germanium, complex of a substitutional arsenic atom and a single vacancy, at the measured lattice, charge -2, spin 1/2, about Cs symmetry, nucleus: Ge with 3 Ge at 2.48 to 2.53 Å, with the most spin, mean of 2 alike / HSE06 (remark: probably depends on the cell's size; sensitive to the k-mesh; the isotropic part lacks core polarization) / smallest-magnitude principal value of the ⁷³Ge hyperfine tensor: -169 MHz / ⁷³Ge A-tensor principal component (second largest in magnitude): -171 MHz / principal ⁷³Ge HFCC of greatest magnitude: -190 MHz
interstitial O atom near the interface of SiO2 with GaN(1-100), 0.7 Å into the amorphous SiO2 from interface 1, bonded to 2 Ga + 1 Si at charge +2, bonded to 1 Ga + 1 Si at charge -2 / TASK (remark: one site in one model; a metastable level in HSE06; the same calculation in HSE06 missed its lab check) / thermodynamic charge transition level ε(0/-1) referenced to the GaN valence band maximum: 2.14 eV / thermodynamic charge transition level ε(-1/-2) referenced to the GaN valence band maximum: 2.58 eV
clean AlAs(110) surface, reaction Zn (adatom) + Al (top layer) → Zn (top layer) + Al (adatom) (incorporation of an adatom), 1.36 nm² cell / HSE06-D3(BJ)//r2SCAN+rVV10 (remark: not checked against measurements) / E_inc, negative when favourable: 0.11 eV
subsurface interstitial H under the Si-terminated ZrSi2(021) surface, axes c < a < b, 1.6 H atoms/nm², most stable site 2.58 to 5.16 Å deep / r2SCAN+rVV10 on rescaled rev-vdW-DF2 geometries (remark: the same calculation in rev-vdW-DF2 missed its lab check on pure metals) / absorption energy of H relative to ½ H2(g) (negative = exothermic): 0.64 eV / energy with respect to surface-adsorbed H: 1.21 eV
bare hexagonal La2O3(0001), C atom (bonded to 3 H and Si; one of 3 alike) of intact adsorbed SiMe3(NMe2), coverage 0.83 per nm² / PBEsol ΔSCF on r2SCAN+rVV10 geometries (remark: not checked against measurements; a little less sure, as it converged slowly) / XPS chemical shift of C 1s with respect to C bonded to 3 H and one Si in gaseous (dimethylamino)trimethylsilane: -0.79 eV
hydroxylated α-Al2O3(0001), with 15.3 bridging OH per nm², reaction (O)2AlMe* + H2O → (O)2Al(OH)* + CH4 (co-reactant's ligand exchange; following O-H* + AlMe3 → O-AlMe2* + CH4 and then O-H* + O-AlMe2* → (O)2AlMe* + CH4; the grafted Al is bonded to two O and one OH of the surface), 1.37 nm² cell / ωB97M-V//r2SCAN+rVV10 (remark: r2SCAN+rVV10 missed its lab check on barriers) / ΔE‡ (from the adsorbed state): 1.27 eV / ETS − E(separated reactants): 0.63 eV / reverse activation energy from the adsorbed products: 2.32 eV
the reaction Ru(CH2CHCH2)2(cod)* + O* → Ru(CH2CHCH2)(CH2CHCH)(cod)* + OH* on Ru(0001) precovered with 7.5 O per nm², 1.59 nm² cell, cod: 1,5-cyclooctadiene / RPBE//rev-vdW-DF2 (remark: the clean surface's cell may differ in width) / transition-state energy relative to that on the clean surface, both referenced to the gas phase: 0.63 eV
subsurface interstitial F under the Si-terminated PtSi(011) surface, axes b < a < c, the most weakly bound atom of an adsorbed layer of 10.1 F atoms/nm² (8 per cell), with the others left on the surface, most stable site 2.37 to 4.73 Å deep / BEEF-vdW on rescaled rev-vdW-DF2 geometries (remark: the same calculation in rev-vdW-DF2 missed its lab check on pure metals; the layer reconstructs the surface, and other reconstructions may be lower; metastable, as a structure with a displaced host atom lies lower; reference state: metastable, as a structure with a displaced host atom lies lower) / energy with respect to surface-adsorbed F: 3.78 eV
migration of S along a Σ3 [1-10](111) symmetric tilt grain boundary in fcc-Ir / PBEsol (remark: the same calculation in r2SCAN missed its lab check; the defect probably lies lower away from the boundary) / S interstitial(cy) migration barrier along [1-10]: 1.51 eV / S interstitial(cy) migration barrier along [11-2]: 1.51 eV
NH-terminated TiN(111) (1 ML of NH on the sites of the next N layer), N atom (in C6H18N3Ti; bonded to 2 C and Ti; accepting an H bond from N; one of 2 alike) of the adsorbed product of the step N-Ti(NEtMe)3* + NH3 → N-Ti(NH2)(NEtMe)2* + HNEtMe (earlier: Ti(NEtMe)4 binds at N-H and loses NEtMe as HNEtMe), coverage 1.08 per nm² / RPBE ΔSCF on r2SCAN+rVV10 geometries (remark: not checked against measurements; an idealized termination; the product may have lower forms; the hole is probably overscreened in this small cell) / core-level N 1s binding-energy shift (relative to N bonded to 2 C and Ti in gaseous Ti(NEtMe)4, after adding the adsorbate-free surface's work function): -2.30 eV
the reaction Rh(Me-amd)(CO)2* → Rh(Me-amd)(CO)* + CO* on Rh(111) precovered with 5.1 C2H5 per nm², 1.57 nm² cell, Me-amd: N,N'-dimethylacetamidinate / harmonic transition-state theory on r2SCAN+rVV10//rev-vdW-DF2 (remark: the same calculation in rev-vdW-DF2 missed its lab check on clean surfaces' barriers; a ligand is bound by another atom than usual; the slab's lower magnetic state isn't used; may be too fast, as any rise to the separated fragments isn't counted) / 200 °C forward rate constant, log10(k/s⁻¹): 11.8 / 300 °C forward rate constant, log10(k/s⁻¹): 12.1 / 400 °C forward rate constant, log10(k/s⁻¹): 12.3
the gas-phase protolysis W(CH3O)Cl4 + CH3OH → W(CH3O)2Cl3 + HCl / transition-state theory with Eckart tunneling on PBE0-D3(BJ)//ωB97X-D3(BJ) (remark: the same calculation in ωB97M-V missed its lab check on rates; overstated, as the saddle lies below the reactants; strong spin-orbit coupling is left out) / log₁₀ of the rate coefficient in cm³ molecule⁻¹ s⁻¹ at 100 °C in the high-pressure limit: -12.5 / log₁₀ of the rate coefficient in cm³ molecule⁻¹ s⁻¹ at 200 °C in the high-pressure limit: -13.0 / log₁₀ of the rate coefficient in cm³ molecule⁻¹ s⁻¹ at 300 °C in the high-pressure limit: -13.3 / log₁₀ of the rate coefficient in cm³ molecule⁻¹ s⁻¹ at 400 °C in the high-pressure limit: -13.4
Se on Si's site near the interface of pseudomorphic Si0.75Ge0.25 on Si(001), 2.1 Å into the Si0.75Ge0.25 from interface 1, at a site bonded to 4 Si / HSE06 (remark: one site in one model) / total spin magnetic moment (q = +2): 0.00 Bohr magnetons / nearest-neighbor distance of the Se atom, to Si, charge state +2: 2.501 Å / IAO charge of the Se atom, charge state +2: 0.05 e
a single Zn adatom on monolayer 1T-HfS2 / transition-state theory on PBEsol (remark: the same calculation in r2SCAN+rVV10 missed its lab check on barriers; the prefactor is assumed, and may be tenfold off) / site-to-site jump frequency per path along the easiest direction at 25 °C: 5e+10 s⁻¹ / site-to-site jump frequency per path along the easiest direction at 100 °C: 1.6e+11 s⁻¹
reaction RuCl4* → RuCl3* + Cl* on Ru/Si-terminated CsCl-type RuSi(110) precovered with 14.4 Si per nm², 0.97 nm² cell / harmonic transition-state theory on r2SCAN+rVV10//rev-vdW-DF2 (remark: the same calculation in rev-vdW-DF2 missed its lab check on clean surfaces' barriers; no saddle was found on the path; may be bound too weakly, as this method favours another spin; further bonds break past the saddle) / 200 °C forward rate constant, log10(k/s⁻¹): -16.0 / 300 °C forward rate constant, log10(k/s⁻¹): -10.6 / 400 °C forward rate constant, log10(k/s⁻¹): -6.8 / log10 of the reaction probability per incident gas molecule at 300 °C: 0.0
a-In–Ga–Zn–O with cation ratio In:Ga:Zn = 1:3:2, Zn atom (bonded to 5 O; 3.60 Å from the defect) at an O vacancy with one H 3.9 Å away (charge -1; as H on metal; the missing O was bonded to 2 Ga and 1 Zn; the metals nearest to the vacant site are Zn at 1.2 Å, Ga at 1.8 Å, Ga at 2.2 Å, Zn at 3.1 Å and Zn at 3.6 Å) / LAK on r2SCAN geometries (remark: such values missed their lab check; a learned potential made the glass; metals trap two of the electrons, and in HSE06 such forms are almost never as stable as charge +1; includes a lasting rearrangement of the glass; the sign means little, as η is near 1) / ⁶⁷Zn quadrupole coupling constant (C_Q): -14.0 MHz